Calculated properties

gaseous Zr(OMe)4(OH2) (name: aquatetramethoxozirconium) was studied in ωB97X-D3(BJ), where its zero-point energy E_ZP equals 5.213 eV.